Ga4Al2P5As in Pmm2 by DFT (PBEsol) -> hole effective mass (harmonic mean over directions) 0.233 m_e, GH 48.80 GPa, Hill Young's modulus EH 122.4 GPa, Poisson's ratio (Voigt–Reuss–Hill average) 0.254, empirical Vickers hardness estimate 7.368 GPa
Li2TaNbO6 in P4/m, 10 GPa by DFT (PBEsol) -> hole effective mass (harmonic mean over directions) 1.780 m_e
YSc6InN8 in Cmmm by DFT (PBE) -> hole effective mass (harmonic mean over directions) 0.396 m_e
InGa2P3 in I-4m2, -3.6% [100] uniaxial strain, lateral dimensions fixed by rVV10 -> hole effective mass (harmonic mean over directions) 0.193 m_e
lead(II) zirconate (PbZrO3) in Pm-3m, lattice parameters set to PbTiO3 values by DFT (PBE) -> hole effective mass (harmonic mean over directions) 0.403 m_e
GeSi2 in Cm, at 6 GPa by mBJ -> hole effective mass (harmonic mean over directions) 0.256 m_e
4H-Si in P63/mmc, +3% biaxial strain in the (11-20) plane, other dimensions held by DFT (PBEsol) -> hole effective mass (harmonic mean over directions) 0.256 m_e, ΔE vs. the undeformed cell 24.69 meV per atom, average in-plane normal stress (+ tensile, − compressive) 6.184 GPa; vs lab value: unstrained Si (phase not stated): hole mass = 0.16 m_e (smallest effective mass)
Ag3Cu5O4 in Cm, -0.8% uniaxial strain along [001] by DFT (PBEsol) -> hole effective mass (harmonic mean over directions) 0.838 m_e, ΔE vs. the undeformed cell 0.051 meV per atom, stress along the uniaxial loading direction (positive for tension) -0.153 GPa
RbNaPb2Cl6 in P4/mmm, 6 GPa by PBE+D3 -> hole effective mass (harmonic mean over directions) 0.314 m_e
ZnSnBr6 in R-3 by DFT (PBEsol) -> hole effective mass (harmonic mean over directions) 0.492 m_e
LaScS3 in Pnma by DFT (PBE) -> hole effective mass (harmonic mean over directions) 0.443 m_e
ordered Zn0.5Hg0.5S in P-4m2 by DFT (PBE) -> hole effective mass (harmonic mean over directions) 0.190 m_e, GH 16.89 GPa, Hill Young's modulus EH 46.22 GPa, c11 88.39 GPa, c12 34.54 GPa